Formula, Symmetry, System, Functional, Remark, Result
FeTe, -, sheet, WC, doubtful, density of states within about 0.2 eV of the Fermi energy 0.604 states/eV per atom; spin polarization near the Fermi level 49.30 %
Al2O6TiY, P-3m1, shear strain of +6.75% between the [1-100] and [0001] directions, PW91, "doubtful: the average over energy may be far from the value at the Fermi level itself, and can even change the other way", density of states within about 0.2 eV of the Fermi energy 0.256 states/eV per atom
CeCu2Ge2, I4/mmm, -, DFT (LDA), doubtful, density of states within about 0.2 eV of the Fermi energy 1.342 states/eV per atom; spin polarization near the Fermi level 72.23 %
Co2Mn2N, P4/mmm, -1% (110) biaxial strain, WC, -, density of states within about 0.2 eV of the Fermi energy 1.362 states/eV per atom; spin polarization near the Fermi level 18.63 %; maximum atom-resolved spin moment 1.649 Bohr magnetons
CdI2-type PtSe2, -, +1% (0001) biaxial strain, DFT-PBE, -, density of states within about 0.2 eV of the Fermi energy 0.232 states/eV per atom; mean Fermi velocity ⟨vF⟩ 4.829 10⁵ m/s
V3Mn3Sn2, Pm, at 2.5 GPa, DFT-PBEsol, -, density of states within about 0.2 eV of the Fermi energy 0.806 states/eV per atom; spin polarization near the Fermi level 5.32 %; maximum atom-resolved spin moment 1.542 Bohr magnetons
TiNbCo4Al2, R-3m, -, DFT-PBE, -, density of states within about 0.2 eV of the Fermi energy 0.443 states/eV per atom; spin polarization near the Fermi level 93.25 %; maximum atom-resolved spin moment 0.886 Bohr magnetons
Nb2TaTe6, -, atomically thin sheet, DFT-r2SCAN, -, density of states within about 0.2 eV of the Fermi energy 0.616 states/eV per atom
orthorhombic PtSi, -, "-3.6% biaxial strain in (001), no Poisson relaxation", DFT-r2SCAN, -, density of states within about 0.2 eV of the Fermi energy 0.227 states/eV per atom; strain energy 57.19 meV atom⁻¹; mean in-plane normal stress in the tension-positive convention -18.47 GPa
FeLaO4Zn, R3m, -, DFT-PBEsol, -, density of states within about 0.2 eV of the Fermi energy 0.367 states/eV per atom; spin polarization near the Fermi level 15.89 %; maximum atom-resolved spin moment 3.341 Bohr magnetons
Hf2Se6Ta, P-3m1, -, LDA (VWN), -, density of states within about 0.2 eV of the Fermi energy 0.309 states/eV per atom
beta′-AgZn, Pm-3m, +1% (001) biaxial strain, MS2, -, density of states within about 0.2 eV of the Fermi energy 0.243 states/eV per atom; mean Fermi velocity ⟨vF⟩ 14.09 10⁵ m/s
NbW, Pm-3m, -, DFT-PBE, -, density of states within about 0.2 eV of the Fermi energy 0.616 states/eV per atom; energy relative to the Cmme phase -0.780 meV atom⁻¹
PbSi2CGe2, P3m1, on the lattice of HfSi2CGe2, DFT-PBEsol, -, density of states within about 0.2 eV of the Fermi energy 0.268 states/eV per atom
AlV3O6, R3, +2.4% uniaxial strain along [0001], DFT-PBE, -, density of states within about 0.2 eV of the Fermi energy 0.661 states/eV per atom; spin polarization near the Fermi level 99.70 %; maximum atom-resolved spin moment 1.866 Bohr magnetons; strain energy 3.917 meV atom⁻¹; uniaxial stress (tension positive) 5.576 GPa
MnTe, P63/mmc, -, DFT (LDA), doubtful, density of states within about 0.2 eV of the Fermi energy 0.240 states/eV per atom
Al2As4GaSc, I4/mmm, -, DFT-r2SCAN, -, density of states within about 0.2 eV of the Fermi energy 0.331 states/eV per atom
AuCu I, -, +1% (001) biaxial strain, DFT-r2SCAN, -, density of states within about 0.2 eV of the Fermi energy 0.288 states/eV per atom; mean in-plane normal stress in the tension-positive convention 0.544 GPa
Co2HfV2, I4/mmm, -, r²SCAN+rVV10, -, density of states within about 0.2 eV of the Fermi energy 0.623 states/eV per atom
Co2PtAl, Pmmm, "+1.6% biaxial strain in the (100) plane, other dimensions held", DFT-PBE, -, density of states within about 0.2 eV of the Fermi energy 1.238 states/eV per atom; mean Fermi velocity ⟨vF⟩ 2.212 10⁵ m/s; spin polarization near the Fermi level -68.25 %; maximum atom-resolved spin moment 1.263 Bohr magnetons
Ba2CdGeO5, Pmm2, -, DFT-PBE, -, density of states within about 0.2 eV of the Fermi energy 0.152 states/eV per atom
Ge2PbSnTe5, P3m1, +1% (0001) biaxial strain, revPBE, doubtful, density of states within about 0.2 eV of the Fermi energy 0.466 states/eV per atom
Se3W, P4/nmm, -, DFT-PBE, doubtful, density of states within about 0.2 eV of the Fermi energy 0.307 states/eV per atom
ordered TiSi0.5Ge1.5, C2, +0.5% uniaxial strain parallel to [001], DFT-PBEsol, -, density of states within about 0.2 eV of the Fermi energy 0.370 states/eV per atom
AlCu, Cmmm, -, DFT-PBE, -, density of states within about 0.2 eV of the Fermi energy 0.273 states/eV per atom; mean Fermi velocity ⟨vF⟩ 8.801 10⁵ m/s
CMoW, P3m1, -1.5% uniaxial strain parallel to [1-100], DFT (LDA), -, density of states within about 0.2 eV of the Fermi energy 0.468 states/eV per atom; mean Fermi velocity ⟨vF⟩ 6.583 10⁵ m/s
GaB3N3As, Pmm2, -, PBE+D3(BJ), "doubtful: the k-mesh, or the interpolation on it, may be too coarse", density of states within about 0.2 eV of the Fermi energy 0.048 states/eV per atom
NiSe2Zn, R-3m, -, DFT-PBE, -, density of states within about 0.2 eV of the Fermi energy 0.633 states/eV per atom; mean Fermi velocity ⟨vF⟩ 4.920 10⁵ m/s
MnS, P63/mmc, P = 5 GPa, DFT (LDA), doubtful, density of states within about 0.2 eV of the Fermi energy 0.177 states/eV per atom
RuS2, P63/mmc, -, PBE+D3(BJ), -, density of states within about 0.2 eV of the Fermi energy 0.918 states/eV per atom; total energy with respect to the pyrite-type structure 515.9 meV atom⁻¹
Nb3SbSnZr3, R3, shear strain of +3.38% between the [1-100] and [0001] directions, DFT-r2SCAN, -, density of states within about 0.2 eV of the Fermi energy 1.190 states/eV per atom
MoRuTi2, P2/m, -, DFT-PBEsol, -, density of states within about 0.2 eV of the Fermi energy 1.040 states/eV per atom; mean Fermi velocity ⟨vF⟩ 3.705 10⁵ m/s